DFT results

[transition-state theory on rev-vdW-DF2//r2SCAN+rVV10] clean Ru(0001) surface, reaction Ru(dmbd)(CO)3 → Ru(dmbd)(CO)2* + CO* (Ru(dmbd)(CO)3 = tricarbonyl(2,3-dimethylbutadiene)ruthenium) at a full inhibitor layer of pyridine (bound by pyridine → pyridine*; 2.5 per nm²), less one molecule per cell,, supercell area 1.57 nm², p_gas = 10 Pa (remark: not checked against measurements; an unconfirmed saddle; with estimated vibrations): log10(r_net / s⁻¹) per site at 150 °C, competing reactions neglected = 4.2, log10(r_net / s⁻¹) per site at 250 °C, competing reactions neglected = 4.1, log10(r_net / s⁻¹) per site at 350 °C, competing reactions neglected = 3.9
[r2SCAN+rVV10] a-SiCN:H with 39 at.% H (modeled as Si₃₆N₂₂C₂₈H₅₄), reaction Si-N + H2 → Si-H + H-N of one molecule with one Si-N bond, one typical scissile bond (1.73 Å), attack at Si bearing 2 N and 2 C, leaving-group N attached to 1 H and 2 Si at 121° and 123° to the scissile bond (remark: barely checked against measurements; the glass is a bond-switching model; probably about 0.2 eV too low, to judge by coupled cluster on molecules): barrier height ΔE‡ relative to the infinitely separated molecule and glass = 2.22 eV, E_act with respect to the molecule's most favorable state next to the bond = 2.27 eV
[HSE06 (partly with r2SCAN force constants) + T-matrix and Boltzmann transport] zinc-blende indium monophosphide (space group F4̄3m), aluminum at the indium position, defect conc. 1E20/cm³, charge 0 (remark: the same calculation in r2SCAN missed its lab check): relative reduction in κph (300 K) = 48 %, added lattice thermal resistivity Δ(1/κL) at 300 K = 13 m K/kW
[r2SCAN+rVV10] a free-standing (001) film of 8 cation layers cut from polar orthorhombic (Pca21) HfO2, polar axis c, with 1 × (F⁻ added on the positive face and O replaced by F on the negative face) per 26 Å² cell (remark: not checked against measurements): average cation Bader charge in cation layer 7 (counted from the positive polar surface) = 2.66 e, average cation Bader charge in cation layer 8 (counted from the positive polar surface) = 2.63 e
[r2SCAN+rVV10] α-cristobalite SiO₂(101) at a single-silanol coverage of 4.9 groups/nm², etch step (*O)2SiF2 + HCOOH(g) → (*O)SiF2(OCHO) + *OH (HCOOH breaking the Si-O back bond; once the site has reacted with 1 HF), 1.63 nm² supercell: zero-point energy correction to the barrier relative to the adsorbed reactant = -0.01 eV, ΔZPE (separated reactants → TS) = 0.04 eV, ZPE correction to the reactant adsorption energy = 0.04 eV, ΔE_ZPE for forming the product from the separated reactants = 0.04 eV
[r2SCAN-D4//PBE0-D3(BJ)] the gas-phase reaction TaH5 + H2S → TaH4(SH) + H2 (remark: not checked against measurements): heat of reaction at 298 K (ΔH, negative if exothermic) = -147.7 kJ mol⁻¹
[DFT (r2SCAN)] amorphous InGaZnO4 (cooled at 3 K/ps), Ga atom (with a share of the trapped electrons; neighbours O at 1.86, 1.92 and 1.99 Å; nearest metal In at 2.73 Å; 1.74 Å from the defect) at an O vacancy holding one H (charge -1; as H on metal; the missing O was bonded to 2 In and 1 Ga; nearest metals Ga at 1.7 Å, In at 1.8 Å, In at 2.2 Å, Ga at 3.3 Å and Zn at 3.5 Å) (remark: not checked against measurements; a learned potential made the glass; it may ionize in a larger cell; metals trap two of the electrons, and in HSE06 such forms are almost never as stable as charge +1; without the cell's charged background, about 0.2 eV higher per unit of positive charge; with the core hole its sign may differ): initial-state contribution to the Ga 1s binding energy shift from the average over Ga atoms in the defect-free film = -0.22 eV, initial-state ΔBE(Ga 1s) vs. the same atom without the defect = -0.18 eV
[HSE06 ΔSCF on r2SCAN geometries] a-InGaO (In:Ga = 3:1), O atom (of a hydroxyl; neighbours Ga at 1.92 Å (which has 4 O), Ga at 2.22 Å (5 O), In at 2.47 Å (4 O); H at 0.969 Å; 0.97 Å from the defect) at interstitial H (charge -1; as a hydroxyl; nearest metals Ga at 2.4 Å, Ga at 2.5 Å, In at 2.7 Å, Ga at 2.8 Å and In at 3.0 Å) (remark: a learned potential made the glass; it may ionize in a larger cell; metals trap two of the electrons, and in HSE06 such forms are almost never as stable as charge +1; includes a lasting rearrangement of the glass; without the cell's charged background, about 0.2 eV higher per unit of positive charge): O 1s chemical shift in binding energy, referenced to the average of all O sites in the defect-free film = 1.98 eV
[r2SCAN+rVV10] glassy Al₂O₃, one Ar atom, diffusion bottleneck of a single cell, in an Al5O5 ring, centered 1.87 Å from the closest atom of the guest-free glass, closest contact d(Ar–O) = 2.41 Å (remark: not checked against measurements; a learned potential made the glass; bonds of the glass change): permeation barrier (highest point on the lowest-barrier path through the glass, relative to the free gas) = 5.11 eV, migration energy Em (deepest site to the peak of the lowest-barrier path across the glass) = 4.35 eV, permeation-barrier zero-point correction ΔE_ZPE = 0.04 eV
[binary-encounter-Bethe (BEB) theory on Hartree-Fock orbitals with an ωB97M-V threshold] gaseous POF2, name: difluorooxophosphorus (remark: not checked against measurements): 12 eV total electron ionisation (EI) cross-section = 0.0234 Å², 15 eV total electron ionisation (EI) cross-section = 0.172 Å², 20 eV total electron ionisation (EI) cross-section = 0.762 Å², 30 eV total electron ionisation (EI) cross-section = 2.38 Å², 50 eV total electron ionisation (EI) cross-section = 4.26 Å², 70 eV total electron ionisation (EI) cross-section = 5.05 Å²
[harmonic transition-state theory on RPBE//rev-vdW-DF2] cyclo[CH₂CH₂CH₂CHCH](ads) → cyclo[CH₂CH₂CHCHCH](ads) + H(ads) over Al-terminated Al₃Ti (110) (remark: a lower minimum than the products' lies just after the saddle): lg(k_rev/s⁻¹) at 300 °C, site-normalised, unit coverages = 6.2
[optB88-vdW//r2SCAN+rVV10] O-precovered Mo(110) (θ = 0.5 ML, threefold hollows, 2×1 structure), reaction BuSH → SBu* + H* (by S-H scission, with the H going to the surface's O; BuSH = butanethiol), 1.12 nm² surface unit cell (remark: r2SCAN+rVV10 missed its lab check on barriers): surface reaction barrier starting from the adsorbed state = 0.35 eV, transition-state energy referenced to the reactants at infinite separation = -1.05 eV